Simulation summary

zinc-blende indium phosphide, Ar(i) defect, at the lowest point of the migration energy curve by HSE (remark: a rival form or path lies close; the same calculation in r2SCAN missed its lab check) → diagonal component of the isotropic elastic dipole tensor, P11 = P22 = P33 (charge state 0, positive for lattice expansion) 10.8 eV
tantalum (Ta) (space group Im-3m, no. 229), Ga(Ta) defect by GGA-PBEsol (remark: this method missed its lab check) → elastic dipole P, with Pij = P δij (positive for expansion of the host) -3.2 eV
cubic boron arsenide, Mn(B) defect, ground-state configuration in each charge state by DD-r2SCAN (remark: not checked against measurements) → triply degenerate eigenvalue of the elastic dipole tensor (q = -1, EF = Ev, > 0 for dilatation of the crystal) 16.1 eV